Computed values

Sc4RhNi2 in R-3m, neutral Sc vacancy (11-fold site), 28-atom cell | PBEsol | density of states within about 0.4 eV of the Fermi level 0.676 states/eV per atom
Cr1 Hf2 N3 in Immm, neutral hydrogen interstitial (H_i), 30-atom supercell | r2SCAN | density of states within about 0.4 eV of the Fermi level 0.265 states/eV per atom | spin polarisation near the Fermi level -1.77 % | net spin moment of the cell 12.92 μB | largest spin moment on one atom 2.966 μB
Pd3 S1 in Cmcm, antimony at the palladium position (SbPd) (10-fold site), Sb doping level: 4.17% | r2SCAN+SOC | density of states within about 0.4 eV of the Fermi level 0.519 states/eV per atom
Fe5 Ga1 in C2/m | PBEsol | density of states within about 0.4 eV of the Fermi level 0.747 states/eV per atom | spin polarisation near the Fermi level 2.14 % | largest spin moment on one atom 2.274 μB
ZrS (zirconium monosulfide) in P4/nmm, iron at the zirconium position (FeZr), substituted fraction x = 1/16 | PBEsol | density of states within about 0.4 eV of the Fermi level 0.563 states/eV per atom | spin polarisation near the Fermi level -2.10 % | largest spin moment on one atom 0.907 μB
rhombohedral perovskite LaCuO3, sodium at the copper position (NaCu), substituted fraction x = 1/8 | HSE06 (remark: doubtful: the cell isn't fully relaxed) | density of states within about 0.4 eV of the Fermi level 0.036 states/eV per atom
Ta7Nb9 in Pm-3m | r2SCAN | density of states within about 0.4 eV of the Fermi level 1.368 states/eV per atom
MgLa2Sn9 in P4/mmm, Pb substituting for Sn (site 3 of 4), 1 in 18 | r2SCAN+D3(BJ) | density of states within about 0.4 eV of the Fermi level 0.469 states/eV per atom
Zr3SnTe8 in P63mc, neutral Sn-on-Te antisite (site 4 of 4), 24-atom cell | r2SCAN | density of states within about 0.4 eV of the Fermi level 0.366 states/eV per atom
Au3 Cu1 Ga4 Sc4 in Pm | r2SCAN | density of states within about 0.4 eV of the Fermi level 0.463 states/eV per atom | energy of mixing from ScCuGa and ScAuGa in the Pnma structure 5.067 meV/atom
S2 Sc5 Se2 Si1 in C2/m | MS1 | density of states within about 0.4 eV of the Fermi level 0.425 states/eV per atom
Ca2 Ga3 Si1 Zn4 in P-4m2, silver at the zinc position (AgZn) (site 3 of 3), substituted fraction x = 1/12 | LDA (remark: doubtful) | density of states within about 0.4 eV of the Fermi level 0.311 states/eV per atom
Be6 Ni1 Zn1 in R-3m, gallium at the beryllium position (GaBe) (next to 10 Be, 1 Ni and 3 Zn), substituted fraction x = 1/24 | HSE06 | density of states within about 0.4 eV of the Fermi level 0.151 states/eV per atom
As1 Rh1 V1 in Pnma | HSE12s | density of states within about 0.4 eV of the Fermi level 0.371 states/eV per atom | spin polarisation near the Fermi level -14.91 % | largest spin moment on one atom 2.287 μB
tetragonal germanium phosphide, neutral germanium-site vacancy (VGe), 32-atom supercell | r2SCAN+SOC | density of states within about 0.4 eV of the Fermi level 0.245 states/eV per atom
Hg3 Th1 in P63/mmc, gold at the mercury position (AuHg), substituted fraction x = 1/18 | PBEsol | density of states within about 0.4 eV of the Fermi level 0.617 states/eV per atom
Al1 Pd2 Pt1 in Fmmm, neutral aluminum on the palladium site (AlPd) (12-fold site), 32-atom supercell | r2SCAN | density of states within about 0.4 eV of the Fermi level 0.433 states/eV per atom
Zn2Ga in I4/mmm, In substituting for Ga, 1 in 9 | optPBE-vdW | density of states within about 0.4 eV of the Fermi level 0.272 states/eV per atom
Hf6 N1 S1 in P-31c, neutral nitrogen-site vacancy (VN), 32-atom supercell | PBEsol | density of states within about 0.4 eV of the Fermi level 0.541 states/eV per atom
Au1 S2 Sb2 in P-1, zinc at the gold position (ZnAu), substituted fraction x = 1/6 | HSE06 | density of states within about 0.4 eV of the Fermi level 0.190 states/eV per atom
S4 Se4 Ta1 W3 in Cm | rev-vdW-DF2 | density of states within about 0.4 eV of the Fermi level 0.274 states/eV per atom
C4 Hf3 V1 in Pm-3m, manganese at the hafnium position (Mn_Hf), substituted fraction x = 1/12 | PBEsol | density of states within about 0.4 eV of the Fermi level 0.314 states/eV per atom | spin polarisation near the Fermi level -4.98 % | net spin moment of the cell 2.411 μB | largest spin moment on one atom 2.222 μB
Ni2 Yb1 in Fd-3m | LDA | density of states within about 0.4 eV of the Fermi level 0.702 states/eV per atom
TiPd2Au4 in C2/m, Sc substituting for Ti, 1 in 4 | PBEsol | density of states within about 0.4 eV of the Fermi level 0.505 states/eV per atom
Ag1 Au2 Mg2 Sc2 Zn1 in P-4m2, neutral silver on the gold site (AgAu) (site 2 of 2), 32-atom supercell | rev-vdW-DF2 | density of states within about 0.4 eV of the Fermi level 0.533 states/eV per atom
Co4 Ni1 Si10 in I4/mmm, manganese at the cobalt position (MnCo) (site 1 of 2), Mn doping level: 25% | PBEsol | density of states within about 0.4 eV of the Fermi level 0.392 states/eV per atom | spin polarisation near the Fermi level -20.30 % | net spin moment of the cell 1.834 μB | largest spin moment on one atom 1.727 μB
Ag6 Sn2 Zn1 in Immm | LDA | density of states within about 0.4 eV of the Fermi level 0.332 states/eV per atom
BaTiH4 in R-3m, neutral Ba vacancy, 42-atom cell | OFR2 (remark: doubtful: the cells may differ in a second way, such as a distortion that only some of them made, so their differences needn't come from the stated change) | density of states within about 0.4 eV of the Fermi level 0.122 states/eV per atom
Ag2 Au6 In1 Sb1 in C2 | optB86b-vdW | density of states within about 0.4 eV of the Fermi level 0.276 states/eV per atom
Au1 In1 Ni1 Sn1 in P3m1, neutral indium on the nickel site (InNi) (next to 2 Au, 3 In and 3 Sn), 36-atom supercell | r2SCAN | density of states within about 0.4 eV of the Fermi level 0.414 states/eV per atom
Sr2Au5Al5 in Pmmm | TPSS | density of states within about 0.4 eV of the Fermi level 0.377 states/eV per atom
Ba1 Pd1 Sb2 in P21/m | PBEsol | density of states within about 0.4 eV of the Fermi level 0.377 states/eV per atom